MnW2 (space group No. 129) was studied in r²SCAN, where its total magnetic moment per atom equals 0.00 μB/atom.
AlPO4 (space group No. 14) was studied in r²SCAN, where its bulk elastic modulus equals 84 GPa. Measurements on AlPO4 (berlinite, P3121) find a bulk modulus of 29.3 GPa (298 K, adiabatic, constant electric field).
Re2FeMn2F15 (space group No. 9) was studied in r2SCAN+U, where its V/N equals 13.6 Å3/atom.
Within r2SCAN+rVV10, SnHfZn2N4 (space group No. 82) is found to have a crystal density of 7.51 g cm⁻³, an E_hull (compound itself excluded from the hull) of 75 meV per atom and an E_coh per atom of 4.70 eV/atom.
Lu2Cu2MgS5 (space group Cmcm) was studied in r2SCAN+rVV10, where its formation enthalpy equals -1.53 eV/atom.
Within r2SCAN+U, CrCuSrF6 (space group No. 163) is found to have a V/N of 14.5 Å3/atom.
Within r2SCAN+rVV10, the (0001) surface plane of HgNa2Ge (space group No. 194) is found to have a surface energy σ of 0.33 J m-2.
Within r²SCAN, NaCl-type CrTe is found to have a maximum magnetic moment on an individual atom of 3.86 μ_B, a magnetization of 0.99 T, an abs(P(E_F)) of 100 % and a min(E_non-FM) − E_FM of 47 meV per magnetic atom. Measurements on CrTe (NiAs type, P63/mmc) find an ordered moment of 2.45 μB (for Cr). Measurements on CrTe (rock salt, Fm-3m) find a saturation magnetisation of 0.0151 T (along [111], 300 K, approximate, 50 nm film on MgO(111), SQUID magnetometry).
Al2GaMnAs4 (space group No. 121) was studied in r²SCAN, where its elastic shear modulus equals 21 GPa and its Young modulus equals 58 GPa.
The (100) surface plane of ZnMgSe2 (space group No. 33) was studied in r²SCAN, where its surface energy σ equals 0.43 J m-2.
Within HSE06, K8MnGa7O16(OH)4 (space group P1) is found to have a theoretical band gap of 1.82 eV.
Within HSE06, HfTh2O6 (space group No. 60) is found to have a theoretical direct gap E_g^dir of 6.46 eV.
The (11-1) surface plane of OsDySr2O6 (space group No. 12) was studied in r²SCAN, where its surface energy σ equals 1.28 J m-2.
Within r²SCAN, the (21-31) surface plane of β-TeO3 is found to have an E_vac − E_VBM of 6.33 eV.
Within r2SCAN+rVV10, Cd2AuRh3Y2 (space group No. 115) is found to have a crystal density of 10.30 g cm⁻³, an E_hull (compound itself excluded from the hull) of 40 meV per atom, an E_coh per atom of 4.68 eV/atom and a D(E_F) of 0.32 per eV per atom.
Within r2SCAN+rVV10, InCuTe2 (space group No. 164) (spin polarisation off) is found to have a crystal density of 5.92 g cm⁻³, an E_coh per atom of 3.19 eV/atom and a D(E_F) of 0.166 per eV per atom. When InCuTe2 (I-42d) is measured, the cohesive energy is 2.78 eV per atom (heat of atomization). When InCuTe2 (chalcopyrite, I-42d) is measured, the density is 6 g/cm³.
Within r²SCAN, CaMgO2 (space group R-3m) is found to have a total magnetic moment per atom of 0.00 μB/atom.
Within HSE06, Eu3Cu2Se4 (space group R-3m) (remark: the magnetic order is undecided) is found to have a maximum magnetic moment on an individual atom of 6.91 μ_B, a magnetization of 1.09 T and a min(E_non-FM) − E_FM of 0.0 meV per magnetic atom.
TiHfSe3 (space group No. 12) was studied in r2SCAN+rVV10, where its maximum magnetic moment on an individual atom equals 1.00 μ_B, its magnetization equals 0.00 T, its abs(P(E_F)) equals 0.00 % and its min(E_non-FM) − E_FM equals -38 meV per magnetic atom.
MgSeO3 (space group No. 62) was studied in r2SCAN+rVV10, where its total magnetic moment per atom equals 0.00 μB/atom.
Within PBEsol, GaPd4Ni3 (space group No. 229) is found to have a total magnetic moment per atom of 0.00 μB/atom.
AuTlSe2 (space group No. 127) was studied in r²SCAN, where its formation enthalpy equals -0.27 eV/atom.
Ge2SiP4 (space group No. 55) was studied in r2SCAN+rVV10, where its crystal density equals 3.22 g cm⁻³, its E_hull (compound itself excluded from the hull) equals 27 meV per atom and its E_coh per atom equals 3.93 eV/atom.
Cu2RuTe3 (space group R-3m) was studied in r2SCAN+rVV10, where its V/N equals 20.0 Å3/atom.